Calculated properties

Formula & Space group & Theory & Result \\
\hline
tetragonal NbPdBi & I4/mmm & r2SCAN & average atomic basin volume of niobium from Bader analysis 15.7 Å^3; average atomic basin volume of palladium from Bader analysis 19.8 Å^3; average atomic basin volume of bismuth from Bader analysis 25.6 Å^3 \\
tetragonal TaMn$_{2}$FeC & P4/mmm & r2SCAN & Curie–Weiss temperature -330 K \\